monoclinic MgBaSbF7 (#14) | DFT (r2SCAN) | Mg quadrupolar coupling constant CQ (absolute value): 5.56 MHz | Mg NQR frequency ν_NQR (highest line): 1.63 MHz | antimony electric field gradient (Vzz): -19.8 ×10²¹ V/m² | EFG asymmetry parameter η at the Sb site: 0.11 | Sb quadrupolar coupling constant CQ (absolute value): 259 MHz | Sb NQR frequency ν_NQR (highest line): 77.6 MHz
orthorhombic AgLuBaTe3 (#63) | r2SCAN+rVV10 | Lu 4f-band center vs. VBM (occupied states): -5.52 eV | tellurium 5s occupation number per atom: 1.8 | Te 5s-band center vs. VBM (occupied states): -10.95 eV | tellurium 5p occupation number per atom: 4.9 | Te 5p-band center vs. VBM (occupied states): -2.44 eV